Simulation summary

| compound | symmetry | system | method | volume [Å³ per atom] |
|---|---|---|---|---|
| MnCoPd3Ni3 | P-4m2 | +1% uniaxial strain along [001] | SevenNet-l3i5 (machine-learned potential) | 13.0 |